{"compound": "ClOF⁻(g) → ClF(g) + O⁻(g)", "method": "ωB97M-V//ωB97X-D3(BJ)", "remark": "not checked against measurements", "dissociation energy at 0 K [eV]": 3.18}
{"compound": "the gas-phase dissociation Ni(PMe3)⁺ → Ni + PMe3⁺", "method": "ωB97M-V//ωB97X-D3(BJ)", "remark": "not checked against measurements; unsure, as CCSD(T) disagrees; the double hybrid and the other functionals disagree", "dissociation energy at 0 K [eV]": 3.64}
{"compound": "gas-phase dissociation MoCp(NO)⁻ → Mo(NO) + Cp⁻", "method": "ωB97M-V//ωB97X-D3(BJ)", "remark": "not checked against measurements; spin-contaminated", "dissociation energy at 0 K [eV]": 3.18}
{"compound": "gas-phase dissociation Ta(NtBu)Cl⁻ → TaCl + NtBu⁻", "method": "ωB97M-V//ωB97X-D3(BJ)", "remark": "not checked against measurements; includes a large, rough spin-orbit shift; a ground state's spin is unsure", "dissociation energy at 0 K [eV]": 7.25}
{"compound": "dissociation of gas-phase ZrI3⁺ into ZrI2⁺ and I", "method": "ωB97M-V//ωB97X-D3(BJ)", "remark": "not checked against measurements; includes a large, rough spin-orbit shift", "dissociation energy at 0 K [eV]": 3.12}
{"compound": "gas-phase dissociation Ti(NMe2)4⁺ → Ti(NMe2)3 + NMe2⁺", "method": "ωB97M-V//ωB97X-D3(BJ)", "remark": "not checked against measurements; a ground state's spin is unsure; the ion is taken intact, though it has a lower isomer", "dissociation energy at 0 K [eV]": 5.27}
{"compound": "the gas-phase dissociation YBr2(NH2)⁻ → YBr2⁻ + NH2", "method": "ωB97M-V//ωB97X-D3(BJ)", "remark": "not checked against measurements", "dissociation energy at 0 K [eV]": 3.71}
{"compound": "gas-phase dissociation GaBr3(CO)⁻ → GaBr2(CO)⁻ (as loosely held pieces) + Br", "method": "ωB97M-V//ωB97X-D3(BJ)", "remark": "not checked against measurements", "dissociation energy at 0 K [eV]": 2.25}